Compound	Symmetry	System	Method	Remark	Result
α-GeSe	Pnma	sheet, 3 monolayers	rev-vdW-DF2	-	cleavage energy Ecl 0.50 J m⁻²
CO3Sr	Pnma	(110) face, 5.6 Å thick film	SevenNet-l3i5 (machine-learned potential)	-	surface energy σ 0.49 J m⁻²
Mg5ZnO6	C2/m	(100) surface, 6.4 Å film	rigid-ion Morse (force field)	-	surface energy σ 1.10 J m⁻²
Ba2SrSn3O9	P-3m1	-	GGA-PBE	-	CBM effective mass 0.14 m_e
S2Se3Sn3Te	-	sheet	PET-OMat-S (machine-learned potential)	doubtful: the cell and its end members may not have kept one structure	mixing energy relative to isostructural Sn3S2Se4 and Sn3S2Te4 sheets 8.298 meV/atom
As4Bi3Ga4In4Sb	R3m	-	LDA+SOC	doubtful: it includes the strain energy of another functional's geometry	formation enthalpy -0.08 eV/atom
AsK2Mg2Sb	Imma	-	r²SCAN	-	formation enthalpy -0.79 eV/atom
SiSn	Pmma	(001) surface, 12.2 Å film, hydrogen-capped	rSCAN	doubtful: it includes the strain energy of another functional's geometry	surface energy referenced to the bulk and molecular H2 0.854 J m⁻²